optB88-vdW//r2SCAN+rVV10 run on W(110), with half a layer of O in threefold hollows (2×1), reaction [C4H9S]* + MoCl5 → Cl* + [C4H9S]MoCl4 at a full inhibitor layer of butanethiol (bound by BuSH → C4H9S* + ½ H2; 5.3 per nm²), 1.70 nm² cell (remark: not checked against measurements; a higher saddle may lie on the way; an inhibitor lifts off the surface, over an unknown barrier; from a constrained structure, not a true saddle) finished: transition-state energy (relative to the separated reactants) = 0.30 eV
r2SCAN+rVV10 run on pristine Cu(111), reaction HfCl4 → HfCl3* + Cl* at a full inhibitor layer of phenol (bound by phenol → C6H5O* + ½ H2; 4.7 per nm²), less one molecule per cell,, cell footprint 1.48 nm² (remark: not checked against measurements; from a constrained structure, not a true saddle; the inhibitors move aside, over an unknown barrier) finished: transition-state energy (relative to the separated reactants) = -0.47 eV, activation barrier (from the adsorbed state) = 0.49 eV, shift of the transition-state energy by the inhibitor (inhibited less uninhibited surface, each at its best site) = 0.64 eV
r2SCAN+rVV10 run on amorphous HfO2 with 6.7 OH/nm², reaction O-[C3H9Si]* + HfCp(OMe)3 → O-Hf(C5H5)(OMe)2* + [C3H9Si]OMe (HfCp(OMe)3 = (cyclopentadienyl)trimethoxohafnium) at a full inhibitor layer of (dimethylamino)trimethylsilane (bound by SiMe3(NMe2) + H* → SiC3H9* + C2H7N; 2.5 per nm²), less one molecule per cell,, cell footprint 1.19 nm² (remark: not checked against measurements; from a constrained structure, not a true saddle; one patch of a glass that a learned potential made) finished: transition-state energy (relative to the separated reactants) = -0.36 eV, activation barrier (from the adsorbed state) = 1.27 eV
optB88-vdW//r2SCAN+rVV10 run on clean (100)-oriented TiN surface, reaction Mo(cht)(CO)3 → C10H7MoO3* + H* (by C-H scission, on the surface's metal atoms; Mo(cht)(CO)3 = tricarbonyl(cycloheptatriene)molybdenum) at a full inhibitor layer of pyridine (bound by pyridine → C5H4N* + ½ H2; 4.5 per nm²), less one molecule per cell,, cell footprint 1.78 nm² (remark: not checked against measurements) finished: transition-state energy (relative to the separated reactants) = 1.60 eV, shift of the transition-state energy by the inhibitor (inhibited less uninhibited surface, each at its best site) = 2.06 eV
rev-vdW-DF2//r2SCAN+rVV10 run on pristine Ru(0001), reaction CoCp2 → C10H9Co* + H* (by C-H scission; CoCp2 = bis(cyclopentadienyl)cobalt) at a full inhibitor layer of aniline (bound by aniline → C6H6N* + ½ H2; 1.9 per nm²), cell footprint 1.57 nm² (remark: not checked against measurements) finished: transition-state energy (relative to the separated reactants) = -0.72 eV, activation barrier (from the adsorbed state) = 0.24 eV, shift of the transition-state energy by the inhibitor (inhibited less uninhibited surface, each at its best site) = 0.72 eV, reaction energy (from the separated reactants to the adsorbed products) = -1.53 eV